At the HSE06 level, hydrogen in an interstitial site at the Si0.5Ge0.5(001)/C49-TiSi2(010) interface (2D concentration of 1.62×10¹⁴ atoms per cm²) (remark: an idealized interface; the same calculation in r2SCAN failed its lab check) shows an energy of an interstitial in bulk Si0.5Ge0.5 relative to the main interface site of 1.85 eV, a relative energy of the interface interstitial (main interface site as zero) of 0.00 eV and a relative energy of the interstitial in the interior of C49-TiSi2, with the main interface site as zero of 1.04 eV.